{"compound": "tetragonal AgNa₁₅Rb₈Sb₈Se₃₂", "space_group": "I-4", "method": "HSE06", "cell volume per atom [Å3/atom]": 32.7}
{"compound": "monoclinic Ca₅CuO₆", "space_group": "C2/m", "method": "r2SCAN+U", "calculated density [g/cm3]": 3.81, "ΔE vs. competing phases [meV atom⁻¹]": 79}
{"compound": "YBiTe3", "space_group": "R3m", "method": "r2SCAN+rVV10", "compression modulus [GPa]": 30}
{"compound": "WC-type vanadium nitride", "method": "GGA-PBEsol", "modulus of rigidity [GPa]": 281, "modulus of elasticity in tension [GPa]": 670, "experimental value": "VN (NaCl type, Fm-3m): shear modulus 142 GPa; VN (cubic, Fm-3m): Young's modulus 380 GPa (298 K)"}
{"compound": "ZrCd", "space_group": "P4/nmm", "system": "(001) surface", "method": "r²SCAN", "specific surface energy [J/m^2]": 0.94}
{"compound": "monoclinic In₃Pd₇", "space_group": "C2/m", "method": "r²SCAN", "cell volume per atom [Å3/atom]": 16.3}
{"compound": "tetragonal AgIn₂LiS₄", "space_group": "I-4", "method": "r2SCAN+rVV10", "E_f [eV per atom]": -0.84}
{"compound": "triclinic Ag₁₀S₁₁Si₃", "space_group": "P-1", "method": "HSE06", "E_f [eV per atom]": -0.41}
{"compound": "cubic Co₃Fe₅", "space_group": "Im-3m", "system": "(110) surface", "method": "RPBE", "O adsorption energy (RPBE) [eV]": -0.51, "C adsorption energy (RPBE) [eV]": 1.68, "RPBE adsorption energy difference E_ads(C) − E_ads(O) [eV]": 2.18}
{"compound": "orthorhombic Cu₈Ge₃Hg₄PdS₈Te₈", "space_group": "Imm2", "method": "HSE06", "theoretical energy gap [eV]": 0.00}
{"compound": "monoclinic AlITe", "space_group": "P2₁/c", "method": "HSE06", "total magnetic moment per atom [μB/atom]": 0.00}
{"compound": "monoclinic B₂Ru₅W₃", "space_group": "P2/m", "system": "spin-unpolarized", "method": "r²SCAN", "calculated density [g/cm3]": 14.01, "E_coh [eV per atom]": 6.91, "electronic DOS g(EF) [per eV per atom]": 0.567}
{"compound": "orthorhombic magnesium tin nitride (MgSnN₂)", "space_group": "Pna2₁", "method": "r2SCAN+rVV10", "remark": "no self-trapped carrier was found", "self-trapping energy EST of a hole [eV]": 0.00}
{"compound": "TmPt3Si2", "space_group": "Imma", "system": "(101) surface", "method": "r²SCAN", "remark": "perhaps lowered by a distortion", "specific surface energy [J/m^2]": 0.98}
{"compound": "monoclinic Mg₂Te₃Zn", "space_group": "Cc", "method": "HSE06", "theoretical minimum direct band gap [eV]": 2.85, "bandgap calculated with spin–orbit coupling (SOC) [eV]": 2.56, "calculated density [g/cm3]": 4.28, "ΔE vs. competing phases [meV atom⁻¹]": 11}
{"compound": "Sc2Zr3Ge4", "space_group": "Pnma", "method": "r²SCAN", "modulus of rigidity [GPa]": 52, "modulus of elasticity in tension [GPa]": 135}